With HSE06, we obtain for Fe_S in free-standing monolayer 2H-WS2 (remark: such sites, shapes and spins missed their lab check) a distance from the Fe atom to its nearest neighbour, W (charge -1) of 2.61 Å and a Bader charge of the Fe atom (charge -1) of 0.47 e.